NiPd4 (I4/mmm, tetragonal), uniaxial strain ∥ [110]: -1% by MACE-MPA-0 (machine-learned potential) -> lowest optical-branch frequency at the BZ center (negative for an imaginary mode) 84.26 cm⁻¹
Mg4Se3Te (Cm, monoclinic), uniaxial strain ∥ [010]: -1% by DFT (r2SCAN) -> lowest optical-branch frequency at the BZ center (negative for an imaginary mode) 49.70 cm⁻¹, mean high-frequency relative permittivity 4.461, n_avg (long-wavelength limit, mean over directions) 2.112
CsBr2 (C2/m, monoclinic) by hybrid DFT (HSE06) -> lowest optical-branch frequency at the BZ center (negative for an imaginary mode) 16.15 cm⁻¹
SnLa2CaO6 (R3, rhombohedral) by DFT-PBEsol -> lowest optical-branch frequency at the BZ center (negative for an imaginary mode) 102.1 cm⁻¹, mean high-frequency relative permittivity 4.501, n_avg (long-wavelength limit, mean over directions) 2.122, refractive index difference ne − no -0.071